DFT results

r2SCAN+rVV10 shifted to the HSE06 gap run on B1 lead monoselenide finished: refractive index at long wavelengths = 4.10, electronic permittivity = 16.8, refractive index at 589 nm = 5.34, onset of direct absorption at 1 per μm = 0.94 eV, theoretical onset above band gap = 0.21 eV, onset of direct absorption at 10 per μm = 1.77 eV [observed: refractive index = 4.74 (at 10420 nm), electronic permittivity = 22.9 (low temperature)]
r2SCAN meta-GGA run on orthorhombic Li₃CuS₂ (Ibam, no. 72) finished: quadrupole coupling size (S) = 7.26 MHz, highest NQR line (S) = 3.63 MHz
r2SCAN meta-GGA run on Y2Ni2Te (P-6m2) finished: electrons per atom (filled shells, Y 4d) = 2.1, band centre from the Fermi level (filled shells, Y 4d) = -2.64 eV, electrons per atom (filled shells, Ni 3d) = 8.8, band centre from the Fermi level (filled shells, Ni 3d) = -2.20 eV, electrons per atom (filled shells, Te 5s) = 1.7, band centre from the Fermi level (filled shells, Te 5s) = -11.75 eV
HSE06 hybrid DFT run on monoclinic FeInCrF₆ (C2, no. 5) finished: sizes of the largest moments within atomic spheres (Fe) = 3.51 μB, sizes of the largest moments within atomic spheres (Cr) = 2.44 μB
r2SCAN meta-GGA run on tetragonal Ca₂ScPt₄Si₃ (P4̄m2, no. 115) finished: reflectance (450 nm) = 39 %, reflectance (550 nm) = 45 %, reflectance (633 nm) = 45 %, reflectance (650 nm) = 46 %
HSE06 hybrid DFT run on monoclinic Ce₂CuS₄ (P2₁/m, no. 11) finished: theoretical band gap = 0.00 eV
r2SCAN meta-GGA run on hexagonal Zr₃RhIrIn₃ (P6̄, no. 174) finished: field gradient Vzz (Zr) = 9.16 ×10²¹ V/m², field gradient's asymmetry (Zr) = 0.21, quadrupole coupling size (Zr) = 39.0 MHz, highest NQR line (Zr) = 11.6 MHz, field gradient Vzz (Rh) = 11.2 ×10²¹ V/m², field gradient's asymmetry (Rh) = 0.00
r2SCAN meta-GGA run on monoclinic Y₂MnCoGe₂C (Cm, no. 8) finished: nearest neighbours (Co–C) = 1.81 Å, nearest neighbours (Mn–C) = 1.86 Å, nearest neighbours (Co–Ge) = 2.40 Å, nearest neighbours (Mn–Ge) = 2.44 Å, nearest neighbours (Y–C) = 2.57 Å